Formula	Space group	Case	experiment	Theory	Remark	Result
PtZn7	Fm-3m	-	-	SevenNet-0 (machine-learned potential)	-	formation energy from the elements -0.18 eV per atom
RuPt	Pm-3m	-	-	DFT-PBEsol	-	volume per atom 14.5 Å³/atom
Sr2TeSe2	I4/mmm	at 3 gigapascals	-	M08-HX	-	calculated bandgap energy 3.93 eV
Ni3CuInBi	P3m1	-	-	DFT-PBEsol	-	lattice constant a 4.334 Å; c lattice constant 5.327 Å; mass per unit volume 10.79 g/cc; average nearest-neighbour interatomic distance 2.539 Å
Be2Hg3S4Se	Imm2	-	-	DFT-HSE06	-	formation energy from the elements -0.49 eV per atom
C28H30O2S2	P-1	at 1.5 gigapascals	-	vdW-DF2	-	effective mass of electrons 1.41 mₑ
ordered In0.625Ga0.375Se	Pm	-	-	DFT-PBEsol	-	calculated bandgap energy 0.48 eV
wolframite nickel tungstate	-	at 2 gigapascals	NiWO4 (wolframite, P2/c) at ambient pressure: band gap 2.97 eV	DFT-HSE06	-	calculated bandgap energy 3.31 eV
CdSc2CSn	P4/mmm	-	-	WC	-	volume per atom 18.1 Å³/atom
Cs2AuAs	Cmcm	-	-	SG4	without LO-TO splitting	highest phonon wavenumber at q = 0 (without LO–TO splitting) 207 cm^-1
RbLi2YCl6	R-3	-	-	DFT-r2SCAN	-	calculated bandgap energy 5.83 eV
Hg2MgSTe2	I-4m2	-	-	optPBE-vdW	-	G_Hill 10.74 GPa; isotropic Young's modulus in the Voigt–Reuss–Hill (VRH) scheme 29.41 GPa; elastic stiffness constant C11 58.67 GPa; elastic stiffness constant C12 22.32 GPa; elastic stiffness constant C13 32.66 GPa; elastic stiffness constant C33 44.39 GPa
K3Ba6Bi2SbO3	C2/m	-	-	DFT-HSE06	-	formation energy from the elements -1.57 eV per atom
Cs2GaH4F	P4/mmm	-	-	mTASK	-	calculated smallest direct gap 4.906 eV
Ga2CS	I-42d	-	-	DFT-PBEsol	-	elastic stiffness constant C13 83.94 GPa; elastic stiffness constant C33 170.7 GPa; elastic stiffness constant C44 89.82 GPa; Poisson's ratio (Voigt–Reuss–Hill average) 0.252; vL (polycrystal) 6.427 km s⁻¹; S-wave velocity of the polycrystalline material 3.699 km s⁻¹
ordered In0.4Al0.6P	R3m	-	-	GFN1-xTB (tight binding)	-	volume per atom 23.4 Å³/atom
As7PS12	Pm	-	-	r²SCAN+D3(BJ)	-	formation energy from the elements -0.17 eV per atom
Y4Te3S4	C2/m	-	-	OFR2	doubtful: it includes the strain energy of another functional's geometry	formation energy from the elements -1.88 eV per atom
Mg2ZrTaN4	P2/m	-	-	PET-OMat-S (machine-learned potential)	-	volume per atom 11.0 Å³/atom
Mn2Fe3Ni2	I4mm	(110) plane strained biaxially by -3%, remaining dimensions unchanged	-	DFT-HSE06	-	spin polarisation in the vicinity of the Fermi level -23.47 %; maximum atom-resolved spin moment 3.405 μ_B
TaMn3Pd12	P4/mmm	-	-	v2-sregTM	-	total magnetic moment per atom 0.86 μ_B/atom
RbCrS2O8	P-3	-	-	mBJ	-	calculated bandgap energy 4.15 eV
Hf3NbMn4	Pmmm	-	-	DFT-PBEsol	-	calculated bandgap energy 0.00 eV
VSe (vanadium monoselenide)	P6_3/mmc	-2.4% biaxial strain parallel to (10-10)	-	DFT-HSE06	not the ground state	maximum atom-resolved spin moment 2.713 μ_B